Q: What does PBE0-D3(BJ)//ωB97X-D3(BJ) give for the gas-phase bond fission of FSO3H yielding HOSFO + O (parent molecule: fluorosulfonic acid) (remark: not checked against measurements)?
A: The bond dissociation energy at 0 K is 4.33 eV.

Q: What does PBE0-D3(BJ)//ωB97X-D3(BJ) give for the gas-phase dissociation GaMe2(tBu) → GaMe(tBu) + CH3 (remark: not checked against measurements)?
A: The bond dissociation energy at 0 K is 3.07 eV.

Task: estimate the r²SCAN-D4//ωB97X-D3(BJ) result for the gas-phase dissociation La(OMe)3 → La(OMe)2 + OCH3 (remark: not checked against measurements).
Answer: bond dissociation energy at 0 K 4.37 eV

Q: What does ωB97M-V//ωB97X-D3(BJ) give for the gas-phase dissociation GeHMeCl → GeHMe + Cl (remark: not checked against measurements)?
A: The bond dissociation energy at 0 K is 3.06 eV.

Task: estimate the PBE0-D3(BJ)//ωB97X-D3(BJ) result for the gas-phase bond fission of CF3OCHF2 yielding CF3OCF2 + H (parent molecule: difluoromethyl trifluoromethyl ether) (remark: not checked against measurements).
Answer: bond dissociation energy at 0 K 4.24 eV

Q: What does PBE0-D3(BJ)//ωB97X-D3(BJ) give for the gas-phase dissociation Zn(iPr)2 → Zn(iPr) + iPr (remark: not checked against measurements)?
A: The bond dissociation energy at 0 K is 2.35 eV.

Q: What does B2GP-PLYP-D3(BJ)//ωB97X-D3(BJ) give for the gas-phase dissociation AsCl2(NEtMe) → AsCl(NEtMe) + Cl (remark: not checked against measurements)?
A: The bond dissociation energy at 0 K is 3.30 eV.

Task: estimate the PBE0-D3(BJ)//ωB97X-D3(BJ) result for the gas-phase dissociation In(EtCp)Me2 → In(EtCp)Me + CH3 (remark: not checked against measurements).
Answer: bond dissociation energy at 0 K 2.45 eV

Task: estimate the r²SCAN-D4//ωB97X-D3(BJ) result for the reaction Y(SH)(g) → Y(g) + SH(g) (remark: not checked against measurements; an atom's spin-orbit lowering may be too small).
Answer: bond dissociation energy at 0 K 3.62 eV

Task: estimate the B2GP-PLYP-D3(BJ)//ωB97X-D3(BJ) result for the gas-phase dissociation GeH3(OiPr) → GeH2(OiPr) + H (remark: not checked against measurements).
Answer: bond dissociation energy at 0 K 3.42 eV

Q: What does PBE0-D3(BJ)//ωB97X-D3(BJ) give for the gas-phase bond fission of ZrCl3(OAc) yielding ZrCl2(OAc) + Cl (remark: not checked against measurements)?
A: The bond dissociation energy at 0 K is 4.67 eV.

Q: What does PBE0-D3(BJ)//ωB97X-D3(BJ) give for the gas-phase dissociation GeH2(OH2) → GeH2 + H2O (remark: not checked against measurements)?
A: The bond dissociation energy at 0 K is 0.52 eV.

Q: What does ωB97M-V//ωB97X-D3(BJ) give for the gas-phase dissociation MgMe2 → MgMe + CH3 (remark: not checked against measurements)?
A: The bond dissociation energy at 0 K is 2.81 eV.

Q: What does ωB97M-V//ωB97X-D3(BJ) give for the gas-phase dissociation TeCl(NCO) → Te(NCO) + Cl (remark: not checked against measurements)?
A: The bond dissociation energy at 0 K is 2.53 eV.

Q: What does PBE0-D3(BJ)//ωB97X-D3(BJ) give for the gas-phase dissociation iPrCpH → C5H5 (SMILES [C]1=CC=CC1) + iPr (parent molecule: 1-isopropylcyclopentadiene) (remark: not checked against measurements)?
A: The bond dissociation energy at 0 K is 4.30 eV.

Task: estimate the ωB97M-V//ωB97X-D3(BJ) result for the gas-phase bond fission of Ti(O)H2 yielding TiH2 + O (remark: not checked against measurements; unsure, as CCSD(T) disagrees).
Answer: bond dissociation energy at 0 K 6.72 eV

Q: What does CCSD(T)//ωB97X-D3(BJ) give for the gas-phase bond fission of BFI yielding BF + I (remark: not checked against measurements)?
A: The bond dissociation energy at 0 K is 1.10 eV.

Task: estimate the B2GP-PLYP-D3(BJ)//ωB97X-D3(BJ) result for the gas-phase dissociation GeCl(OEt) → GeCl + OEt (remark: not checked against measurements; a structure keeps a stray imaginary mode).
Answer: bond dissociation energy at 0 K 4.00 eV

Task: estimate the PBE0-D3(BJ)//ωB97X-D3(BJ) result for the gas-phase dissociation SiH2(NHtBu) → SiH2 + NHtBu (remark: not checked against measurements).
Answer: bond dissociation energy at 0 K 3.34 eV

Q: What does CCSD(T)//ωB97X-D3(BJ) give for the gas-phase bond fission of GeF2Cl yielding GeFCl + F (remark: not checked against measurements)?
A: The bond dissociation energy at 0 K is 3.05 eV.

Task: estimate the B2GP-PLYP-D3(BJ)//ωB97X-D3(BJ) result for the gas-phase dissociation Cu(dmap)2 → Cu(dmap) + dmap (dmap: 1-dimethylamino-2-propoxo) (remark: not checked against measurements).
Answer: bond dissociation energy at 0 K 3.33 eV

Task: estimate the CCSD(T)//ωB97X-D3(BJ) result for the gas-phase dissociation SnMe(NMe2) → Sn(NMe2) + CH3 (remark: not checked against measurements).
Answer: bond dissociation energy at 0 K 2.46 eV

Task: estimate the r²SCAN-D4//ωB97X-D3(BJ) result for the gas-phase bond fission of IF3 yielding IF2 + F (remark: not checked against measurements).
Answer: bond dissociation energy at 0 K 2.98 eV

Task: estimate the CCSD(T)//ωB97X-D3(BJ) result for the gas-phase dissociation MnMe(CO) → Mn(CO) + CH3 (remark: not checked against measurements; spin-contaminated; a structure keeps a stray imaginary mode; a ligand is only loosely held, with no true bond).
Answer: bond dissociation energy at 0 K 1.85 eV